Simulation summary

We ran r²SCAN on monoclinic AuBa₆InN₂ in Cm and found that its energy of formation is -0.61 eV/atom.

We ran r²SCAN on orthorhombic Ge₂NiSr in Cmcm and found that its energy of formation is -0.55 eV/atom.

We ran r2SCAN+rVV10 on monoclinic As₄Ba₂Cd₂Sr in C2/m and found that its energy of formation is -1.05 eV/atom.

When tetragonal Li₂S₂Zn in P4̄m2 is calculated with r2SCAN+rVV10, the energy of formation is -1.19 eV/atom.

When Lu3Sc2Ga3O12 in Ia-3d is calculated with r²SCAN, the energy of formation is -3.22 eV/atom.

When Sr2Re3O12I in P-1 (no spin) is calculated with r²SCAN, the energy of formation is -2.17 eV/atom.

When monoclinic F₄NaSc in Cc is calculated with r²SCAN, the energy of formation is -3.84 eV/atom.

As measured, LaSi2 (I41/amd) has a formation enthalpy of -183 kJ/mol (298 K). When LaSi2 in P6/mmm is calculated with PBEsol, the energy of formation is -0.70 eV/atom.

We ran r²SCAN on rhombohedral Au₂Ra₃ in R3̄m and found that its energy of formation is -0.60 eV/atom.

When cubic In₆ScTh in Fm3̄m is calculated with r2SCAN+rVV10, the energy of formation is -0.40 eV/atom.

When α-K₂Te₂ is calculated with r2SCAN+rVV10, the energy of formation is -0.99 eV/atom.

We ran PBEsol on hexagonal Hg₂Th in P6/mmm and found that its energy of formation is -0.39 eV/atom.

We ran PBEsol on cubic CdPd₂Y in Fm3̄m and found that its energy of formation is -0.73 eV/atom.

We ran r2SCAN+rVV10 on monoclinic P₂S₇Ti in C2 and found that its energy of formation is -0.62 eV/atom.

When orthorhombic BrH₂HgN in Pmma is calculated with r2SCAN+D4, the energy of formation is -0.35 eV/atom.

We ran r²SCAN on orthorhombic O₄Ra₂Ti in Pna2₁ and found that its energy of formation is -3.19 eV/atom.